| Crystal | Method | Remark | n-type SBH [eV] | p-type SBH [eV] |
|---|---|---|---|---|
| Ir₂P/Ga₂AsSb (001) Schottky junction | r²SCAN with HSE06 band edges | this method failed its lab check | 0.18 | 0.23 |